r²SCAN predicts that Sc2Ti3N4 (space group Immm, orthorhombic) (spin-orbit: if heavy) has a r2SCAN resistivity of a square wire of width 8 nm at room temperature, including any spin-orbit correction of 37.7 μΩ cm.
r²SCAN gives Ni3InGaGe (space group P-6m2, hexagonal) (spin-orbit: if heavy) a r2SCAN resistivity of a square wire of width 8 nm at room temperature, including any spin-orbit correction of 9.8 μΩ cm.